First-principles data

## spinel zinc gallium oxide (Fd-3m, cubic)
BLYP results
maximum phonon frequency at Γ with the non-analytical term correction: 644 cm⁻¹